formula, system, functional, remark, result
β-ZrF4(100) carrying one extra ZrF4 formula unit, "added Zr atom (originally bonded to 6 F) carrying 3 dmae (the surface has 3 F fewer; dmae = 2-dimethylaminoethoxide), 1.54 nm² cell", r²SCAN+rVV10, -, "QTAIM charge of the Zr atom 2.69 e; total ligand charge by Bader partitioning -1.42 e; outward atomic displacement of Zr 1.00 Å; minimum Zr-surface bond length 2.13 Å; remaining surface coordination of the Zr atom, ligands excluded 2"
zircon-type hafnium(IV) silicate, "Ti incorporated on the Hf sublattice, charge -2, spin 1, about Cs symmetry, nucleus: Ti with 8 O at 2.12 to 2.71 Å, part of the defect and with the most spin", r²SCAN on HSE06 geometries, "transition-metal guests' couplings missed their lab check; the orbital term is left out, and may be large; in a test radical the isotropic part was over 25% off the all-electron value", "axial component of the ⁴⁷Ti hyperfine tensor, (A∥ − a_iso)/2 -4.44 MHz"